Computed values

- zero-bias MIM junction of FE Hf0.5Zr0.5O2(111) (Pca2_1) with Ru(0001) on both sides, 6 cation planes thick, ordered alloy, hcp Ru strained to fit the film, abrupt single-domain model, polarization counted from cubic fluorite, with 1/4 O added for each outermost cation at its top interface, polarized away from the top interface: PBEsol on r2SCAN+rVV10 geometries (remark: not checked against measurements; includes any change in the interface's reconstruction) energy change from the stoichiometric interface (relative to O2 at 0 K, uncorrected) -2.21 eV per O added